- BaMg2GeSi (space group I4mm): r2SCAN magnetic moment 0.00 μB/atom
- YZrAu2 (space group Fm-3m): PBEsol magnetic moment 0.00 μB/atom
- Al6SiP (space group Fm-3m): r2SCAN magnetic moment 0.00 μB/atom
- Y2CoIn8 (space group P4/mmm): r2SCAN (remark: the magnetic order is undecided) magnetic moment 0.00 μB/atom